Calculated properties

With HSE06 ΔSCF on r2SCAN geometries, we obtain for a Mg atom occupying a Cu lattice site in cuprite (Cu2O) (charge +1, atom: Cu with 2 O at 1.86 Å and 1 Cu at 2.32 Å, 5.1 Å from the defect) (remark: such values missed their lab check, which had only other elements) a Cu 2p binding energy shift with respect to the pristine bulk of 0.78 eV.